DFT results

Calculations on the (10$\bar{1}$0) facet of Ti$_{2}$AlC (space group P6$_{3}$/mmc) (MAX-phase structure, 15.9 Å slab, relaxed in the 1×1 cell, a corrugated cut whose sides interlock by 0.88 Å, with Al outermost on both sides, for the Ti atom 0.60 Å below the outermost atom) with r2SCAN meta-GGA (remark: r2SCAN probably overstates the clean faces' magnetism) yield an outward relaxation relative to the bulk-terminated position of -0.13 Å, a displacement parallel to the surface from the ideal bulk site of 0.00 Å, a net Bader charge of 1.29 e and a minimum Ti-C distance of 2.063 Å. With r2SCAN meta-GGA, we obtain for the (001) surface of CuAu (space group P4/mmm) (L10 structure, 17.9 Å slab, relaxed in the 1×1 cell, cut between atomic planes 1.79 Å apart, with Cu outermost on one side and Au on the other, on the side cut with Cu outermost, for the Au atom 1.71 Å below the outermost atom) an outward relaxation relative to the bulk-terminated position of 0.01 Å, a displacement parallel to the surface from the ideal bulk site of 0.00 Å, a net Bader charge of -0.36 e and a minimum Au-Cu distance of 2.638 Å. With r2SCAN meta-GGA, we obtain for the (210) facet of SrO (space group Fm$\bar{3}$m) (O atom 0.09 Å beneath the outermost atom of a relaxed 1×1 slab, Sr–O-terminated on both sides, thickness 16.2 Å, interlayer spacing 1.15 Å at the cleavage plane) (remark: may depend on the slab's thickness) an outward relaxation relative to the bulk-terminated position of -0.16 Å, a displacement parallel to the surface from the ideal bulk site of 0.18 Å, a net Bader charge of -1.54 e and a minimum O-Sr distance of 2.36 Å. Calculations on the (10-10) surface of ZrS2 (space group P-3m1) (1T polytype, 15.9 Å slab, relaxed in the 1×1 cell, cut between atomic planes 1.06 Å apart, with S outermost on both sides, for the Zr atom 1.30 Å below the outermost atom) with r2SCAN+rVV10 yield an outward relaxation relative to the bulk-terminated position of -0.07 Å, a displacement parallel to the surface from the ideal bulk site of 0.34 Å, a net Bader charge of 2.13 e and a minimum Zr-S distance of 2.448 Å. With r2SCAN meta-GGA, we obtain for the (10$\bar{1}$0) facet of GaP (space group P6$_{3}$mc) (wurtzite, 20.0 Å thick slab, relaxed (1×1) surface cell, cleaved across the 2.22 Å interlayer spacing, mixed Ga/P termination on both faces, Ga atom 0.67 Å below the topmost atom) an outward relaxation relative to the bulk-terminated position of -0.47 Å, a displacement parallel to the surface from the ideal bulk site of 0.33 Å, a net Bader charge of 0.82 e and a minimum Ga-P distance of 2.243 Å. Calculations on a kink in a step parallel to the [011] direction on the (100) facet of Rh (space group Fm$\bar{3}$m) (kinked (29 $\bar{5}$ 3) surface without reconstruction, kink separation 10.7 Å, terraces of width 9.7 Å, 6-coordinate rhodium atom counting bonds up to 3.20 Å) with GGA-PBEsol yield a displacement u$_{⊥}$ from the bulk lattice site (normal to the vicinal plane, positive outwards) of -0.16 Å, a mean signed deviation of bond lengths from their bulk values of -2.9 % and an occupied d-band center relative to the Fermi level of -2.21 eV. Calculations on the (110) facet of CdS (space group F$\bar{4}$3m) (S atom 2.25 Å beneath the outermost atom of a relaxed 1×1 slab, Cd–S-terminated on both sides, thickness 18.7 Å, interlayer spacing 2.08 Å at the cleavage plane) with r2SCAN meta-GGA yield an outward relaxation relative to the bulk-terminated position of -0.03 Å, a displacement parallel to the surface from the ideal bulk site of 0.01 Å, a net Bader charge of -0.91 e and a minimum S-Cd distance of 2.493 Å. With r2SCAN meta-GGA, we obtain for the (0001) facet of PtCoO$_{2}$ (space group R$\bar{3}$m) (delafossite structure, 17.8 Å slab, relaxed in the 1×1 cell, cut between atomic planes 2.00 Å apart, with O outermost on one side and Pt on the other, on the side cut with Pt outermost, for the O atom 2.14 Å below the outermost atom) (remark: r2SCAN probably overstates the clean faces' magnetism) an outward relaxation relative to the bulk-terminated position of 0.00 Å, a displacement parallel to the surface from the ideal bulk site of 0.01 Å, a net Bader charge of -0.93 e, a minimum O-Co distance of 1.888 Å and an on-site magnetic moment m of 0.11 μ_B.